Formula & Symmetry & Case & Theory & Calculated band gap [eV] \\
\hline
Li$_4$TeO$_5$ & #2 & -3% equibiaxial strain in (010) & PBEsol & 2.99 \\